Simulation summary

[r2SCAN] hexagonal-diamond Ge, (0001) face, 13.2 Å film, hydrogen-capped: film thickness t between the outermost non-hydrogen atom centers = 10.63 Å, shortest distance between non-H atoms = 2.438 Å
[LAK] InGaZnO4 [R3m], neutral In vacancy (VIn), 28-atom cell: net magnetic moment of the simulation cell (spin only) = 3 Bohr magnetons, maximum atom-resolved spin moment = 0.485 Bohr magnetons